First-principles data

Calculations on tricarbonyl(trimethylenemethane)ruthenium adsorbed on a full inhibitor layer of 3-hexyne (bound by hexyne → C6H9* + ½ H2; 2.8 per nm²) on bare TiN(100) (1.78 nm² cell) with r²SCAN+rVV10 (remark: its electronic state is in doubt) yield a d(O_ads–Ti_surf), shortest of 2.50 Å, a height of the precursor Ru atom above the topmost heavy atom of the undisturbed layer of 0.6 Å and a net Bader charge of the adsorbed molecule of -0.04 e.